Computed values

Within r2SCAN, of the electrons alone, LaBi2O4Br (P4/mmm) is found to have an index of refraction (n) of 2.338 and a linear birefringence of 0.209.
CaPb2As2 (R-3m) was studied in rev-vdW-DF2, where its formation energy per atom equals -0.54 eV atom⁻¹.